Simulation summary

Calculations on a Ru atom (bonded to H and 6 C, and to 2 Si and Ni of the surface) of intact adsorbed RuCp2 on bare NiSi(010), in the setting Pnma, whose b is the shortest axis (coverage 0.89 per nm²) with RPBE ΔSCF on r2SCAN+rVV10 geometries (remark: not checked against measurements; the thin slab distorts; the surface is metastable, as it has a lower form; partly dissociated, with a bond stretched by over 18%; less sure for a transition metal in a compound) yield a core-level Ru 3d5/2 binding-energy shift (relative to Ru bonded to 10 C in gaseous RuCp2, after adding the adsorbate-free surface's work function) of -1.09 eV. With r2SCAN ΔSCF on r2SCAN+rVV10 geometries, we obtain for a Ru atom (bonded to 6 C, and to 2 Ru and 2 Al of the surface) of intact adsorbed RuCp2 on clean (110)-oriented RuAl surface (surface coverage 1.00 nm⁻²) (remark: not checked against measurements; partly dissociated, with a bond stretched by over 18%; at best metastable, as a reacted form is lower; less sure for a transition metal in a compound) a core-level Ru 3d5/2 binding-energy shift (relative to Ru bonded to 10 C in gaseous RuCp2, after adding the adsorbate-free surface's work function) of -1.32 eV, an initial-state part of the Ru 3d5/2 shift (relative to Ru bonded to 10 C in gaseous RuCp2, after adding the adsorbate-free surface's work function) of 1.83 eV and a final-state (screening) part of the Ru 3d5/2 shift (relative to Ru bonded to 10 C in gaseous RuCp2, after adding the adsorbate-free surface's work function) of -3.15 eV. With r2SCAN ΔSCF on r2SCAN+rVV10 geometries, we obtain for a Ru atom (bonded to 10 C, and to Al of the surface) of intact adsorbed RuCp2 on bare amorphous Al₂O₃ substrate (surface coverage 0.90 nm⁻²) (remark: not checked against measurements; one small patch, and a learned potential made the glass; a bond of the surface opens; less sure for a transition metal in a compound) a core-level Ru 3d5/2 binding-energy shift (relative to Ru bonded to 10 C in gaseous RuCp2) of 2.23 eV, an initial-state part of the Ru 3d5/2 shift (relative to Ru bonded to 10 C in gaseous RuCp2) of 3.13 eV and a final-state (screening) part of the Ru 3d5/2 shift (relative to Ru bonded to 10 C in gaseous RuCp2) of -0.90 eV. Calculations on a Ru atom (in C14H18Ru; bonded to H and 6 C, and to 3 Ru of the surface) of reacted Ru(EtCp)2 (rearranged) on bare Ru(0001) (coverage 0.99 per nm²) with r2SCAN ΔSCF on r2SCAN+rVV10 geometries (remark: not checked against measurements; other products may be lower; less sure for a transition metal in a compound) yield a core-level Ru 3d5/2 binding-energy shift (relative to Ru bonded to 10 C in gaseous Ru(EtCp)2, after adding the adsorbate-free surface's work function) of -0.40 eV, an initial-state part of the Ru 3d5/2 shift (relative to Ru bonded to 10 C in gaseous Ru(EtCp)2, after adding the adsorbate-free surface's work function) of 2.33 eV and a final-state (screening) part of the Ru 3d5/2 shift (relative to Ru bonded to 10 C in gaseous Ru(EtCp)2, after adding the adsorbate-free surface's work function) of -2.73 eV. With PBEsol ΔSCF on r2SCAN+rVV10 geometries, we obtain for a Ru atom (in O3Ru; bonded to 3 O, and to Si and 2 Ge of the surface) of reacted RuO4 (split into ORu (on Ge and Si), 2 × O (on Ge and Si) and O (on Si)) on bare Si0.5Ge0.5(100), with buckled dimers (p(2×2)) (coverage 0.82 per nm²) (remark: not checked against measurements; one random arrangement of the alloy; other products may be lower; less sure for a transition metal in a compound) a Ru 3d5/2 core-level shift with respect to Ru bound to 4 O atoms in gaseous RuO₄ of -10.45 eV. With r2SCAN ΔSCF on r2SCAN+rVV10 geometries, we obtain for a Ru atom (bonded to 5 C, and to 4 Mo of the surface) of intact adsorbed (benzene)(1,3-cyclohexadiene)ruthenium on bare Mo(110) (coverage 0.89 per nm²) (remark: not checked against measurements; partly dissociated, with a bond stretched by over 18%; less sure for a transition metal in a compound) a core-level Ru 3d5/2 binding-energy shift (relative to Ru bonded to 10 C in gaseous Ru(C6H6)(chd), after adding the adsorbate-free surface's work function) of -1.10 eV, an initial-state part of the Ru 3d5/2 shift (relative to Ru bonded to 10 C in gaseous Ru(C6H6)(chd), after adding the adsorbate-free surface's work function) of 1.52 eV and a final-state (screening) part of the Ru 3d5/2 shift (relative to Ru bonded to 10 C in gaseous Ru(C6H6)(chd), after adding the adsorbate-free surface's work function) of -2.62 eV.